Simulation summary

r2SCAN gives the (110) surface plane of tetragonal AgCu4Zn5 intermetallic (space group P4/mmm) (thickness t = 4.0 Å) a calculated bandgap energy of 0.00 eV. HISS+SOC gives the (010) surface plane of orthorhombic calcium bismuth oxide (CaBi2O4) (space group Fdd2) (thickness t = 6.0 Å) a calculated bandgap energy of 3.54 eV. HSE06 predicts that the (11-20) surface plane of hexagonal radium oxide (RaO) (space group P63/mmc) (thickness t = 11.6 Å) has a calculated bandgap energy of 1.89 eV. HSE06 predicts that the (100) surface plane of tetragonal Ge3 Si1 Sn2 (space group I-4m2) (slab thickness 6.3 Å, H-passivated) has a calculated bandgap energy of 1.44 eV. r2SCAN predicts that Co8Pt3 (space group C2/m) has a calculated bandgap energy of 0.00 eV. HISS gives tetragonal Se1 Te2 Y3 (space group I4/mmm) a calculated bandgap energy of 0.00 eV. r2SCAN predicts that the (010) surface plane of orthorhombic V5Ni intermetallic (space group Cmmm) (thickness t = 18.1 Å) has a calculated bandgap energy of 0.00 eV. HSE12s+SOC gives the (010) surface plane of monoclinic strontium platinum indium antimonide (SrPt2InSb) (space group P21/m) (thickness t = 9.0 Å) a calculated bandgap energy of 0.00 eV.